Computed values

Within rev-vdW-DF2 on r2SCAN+rVV10 geometries, one H atom on free-standing graphene with a six-atom hole (one ring) whose 6 rim atoms are replaced by O (remark: barely checked against measurements) is found to have an adsorption energy E_ads at the most favourable site (referenced to the free atom, positive means bound) of 1.59 eV, a ΔE relative to ½ H2, deepest site of 0.83 eV and an energy of the deepest site relative to adsorption on the pristine sheet of -0.64 eV.
The band of the C-H stretch of CH2 bonded to C and three Ru (the higher in wavenumber of 2 such; one mode per cell) at the reacting site before the step Et* + H* → C2H6 (earlier: C2H6 dissociates at a bond to H) on Ru(0001) with no preadsorbed species (cell area 1.0 nm²) was studied in PBEsol (remark: not checked against measurements), where its IIR per cell (E ⊥ surface) equals 0.8 km/mol.
Within r2SCAN on r2SCAN+rVV10 geometries, the reaction Si-N + CH3OH → Si-OCH3 + H-N of one molecule with one Si-N bond in SiBCN glass (H atomic fraction 8%, model stoichiometry Si28B24N54C8H10) (attack at the Si of one SiN4 unit, 1.78 Å bond taken as typical, leaving N shared by 3 Si at 111° and 122° to this bond) (remark: not checked against measurements; the glass is a bond-switching model; this glass's gap and easiest reactions may be those of defects) is found to have a relative energy ΔE of the reactant complex (free gas + empty glass = 0) of 1.77 eV.
gaseous Ta(OEt)5 (name: pentaethoxotantalum) was studied in G0W0@ωB97X-D3(BJ)//ωB97X-D3(BJ) (remark: not checked against measurements), where its ionisation energy of occupied level 1, counted from the highest, degenerate levels grouped equals 9.9 eV, its ionisation energy of occupied level 2, counted from the highest, degenerate levels grouped equals 10.2 eV, its ionisation energy of occupied level 3, counted from the highest, degenerate levels grouped equals 10.7 eV, its ionisation energy of occupied level 4, counted from the highest, degenerate levels grouped equals 11.3 eV, its ionisation energy of occupied level 5, counted from the highest, degenerate levels grouped equals 11.3 eV and its ionisation energy of occupied level 6, counted from the highest, degenerate levels grouped equals 13.0 eV.
Within HSE06-D3(BJ)//r2SCAN+rVV10 with a CCSD(T) cluster correction, the etch step (*O)SiF3 + HCl(g) + NH3(g) → *OH + NH3(g) + SiClF3(g) (HCl breaking the last Si-O back bond, with NH3 as the proton's relay; once the site has reacted with 2 HF) on SiO2 (amorphous, OH surface density 4.1/nm²) (scission of the 1.60 Å bond at the Si with starting bonds Si-F 1.56, 1.57, 1.57 Å and Si-O 1.60 Å, in-plane cell area 1.45 nm²) (remark: not checked against measurements; a proton is already shared or passed in the adsorbed state; one patch of a glass that a learned potential made; one site of one small amorphous model; the surface is metastable, as it has a lower form) is found to have a co-adsorption energy of the two reactant molecules (negative if bound) of -1.54 eV.
Within PBEsol ΔSCF on r2SCAN+rVV10 geometries, a C atom (in a molecule with no bond to the surface; bonded to 3 H and S) of intact adsorbed MeSO3H on Si(100)-(2×1), with one OH and one H on each dimer, and every OH on the same side of the row (coverage 0.85 per nm²) (remark: its lab check passed, but had no case like this; the surface is metastable, as it has a lower form; at best metastable, as a reacted form is lower) is found to have an EB(C 1s) (adsorbate-free surface E_vac = 0, calibrated to one experimental line) of 290.95 eV.
Within r²SCAN, an extra S atom in amorphous Ru50Ta50 (in one cell, at the highest saddle of the easiest endless path, with nearby atoms Ru 2.15, Ru 2.21, Ta 2.37, Ru 2.38, Ta 2.52, Ta 2.55, Ta 2.71 Å away) (remark: a learned potential made the glass) is found to have a q_Bader(S) of -1.04 e, an estimated sulfur partial volume v_S of 16.7 Å^3 and a max. host atom displacement (Ru moves most) of 0.81 Å.
B on Si's site next to Ga on Si's site in 4H-SiC (P63mc) (4H polytype, charge -1, spin 1/2, on the hexagonal site of Si and the hexagonal site of Si, about C1 symmetry) was studied in DD-PBE0 on HSE06 geometries, where its integrated spin density summed over all B sites equals 0.01 electrons, its integrated spin density summed over all C sites equals 0.88 electrons, its integrated spin density summed over all Ga sites equals 0.06 electrons and its integrated spin density summed over all Si sites equals 0.05 electrons.
A surface Ti atom (bonded to 5 N, and to O of the adsorbate; 0.1 Å below the adsorbate-free surface's top heavy atom) beside intact adsorbed COS on bare TiN(100) (coverage 0.86 per nm²) was studied in r2SCAN ΔSCF on r2SCAN+rVV10 geometries (remark: its lab check passed, but had no case like this), where its ΔBE(Ti 2p3/2) vs. the substrate peak equals 0.24 eV, its initial-state component of the Ti 2p3/2 binding energy shift with respect to the substrate line equals 0.31 eV and its core-hole screening contribution to the Ti 2p3/2 BE shift relative to the substrate signal equals -0.07 eV.
Within r2SCAN + transition-state theory with a kT/h prefactor, O vacancy near the amorphous La2O3/amorphous SiO2 interface (1.5 Å into the amorphous La2O3 from interface 2, total charge +1, reaction: H in the O vacancy → the vacancy + H on a nearby anion) (remark: one path at one site in one model; may include a change elsewhere in the stack; a lower spin state wasn't relaxed; not checked against measurements) is found to have a log10 of the ZPE-corrected forward rate constant in s⁻¹ at 125 °C of -20.8, a log10 of the ZPE-corrected forward rate constant in s⁻¹ at 400 °C of -6.8, a log10 of the backward rate constant in s⁻¹, including ZPE correction, at 125 °C of 7.1 and a log10 of the backward rate constant in s⁻¹, including ZPE correction, at 400 °C of 9.7.
the O-site N dopant in amorphous InGaZnO (In/Ga/Zn = 2/1/3) (site of an O atom bonded in the pristine cell to Ga at 1.86 Å, Zn at 1.95 Å, Ga at 1.95 Å) was studied in r²SCAN (remark: a learned potential made the glass; not checked against measurements, and a related check on crystals missed; the RPA puts such levels lower in energy; one site in one model), where its charge-state transition level (1+/1−) under the CBM equals 0.39 eV.
The band of the wag of H bonded to Hf and Si (mixed with the bend of SiH bonded to Hf and two O; bend of OH bonded to two Hf; the higher in wavenumber of 2 such; one mode per cell) at the reacting site after the step O-H* + SiH3(NSi2H6) → O-SiH3* + disilazane on hydroxylated m-HfO2(-111) with 2.3 terminal and 2.3 bridging OH groups per nm² (cell area 1.3 nm²) was studied in PBEsol (remark: such values missed their lab check in r2SCAN+rVV10; the product may have lower forms), where its harmonic vibrational wavenumber ν̃ equals 867 1/cm.